Calculated properties

## F at a Σ17(530)[001] STGB of bcc Mo, one segregated atom for every 0.87 nm² of boundary
DFT (PBEsol) results
remark: the same calculation in r2SCAN missed its lab check
segregation energy from a substitutional site in bulk Mo (negative if bound) (most stable site): -2.21 eV